Simulation summary

## layered perovskite Sr2RuO4 (I4/mmm)
r²SCAN results
theoretical band gap: 0.00 eV

## Ta3Ga2 (P4/mbm), spin-orbit: if heavy
Ziman's formula (on r2SCAN's electron-phonon coupling, with PBEsol's spin-orbit correction) results
(1/ρ)(dρ/dT) of the phonon-limited resistivity at 300 K in r2SCAN with any SOC correction: 0.359 % per K